First-principles data

1. Cs2BaHg2F4 (space group P-1): r2SCAN+rVV10 V/N 27 Å³ per atom